Computed values

| formula | case | method | remark | core-level Co 2p3/2 binding-energy shift (relative to the substrate's own line) [eV] |
|---|---|---|---|---|
| adsorbate-free Co (0001) facet | surface Co atom (bonded to 9 Co, and to 2 C and O of the adsorbate; 0.1 Å above the adsorbate-free surface's top heavy atom) beside intact adsorbed acetylacetone (enol), θ = 1.19 nm⁻² | PBEsol ΔSCF on r2SCAN+rVV10 geometries | its lab check passed, but had no case like this; about the mean of a spin-split line | -0.15 |